Computed values

Calculations on NaInZrSe₃ in P2₁/m with GGA-PBEsol yield a K_0 of 33 GPa.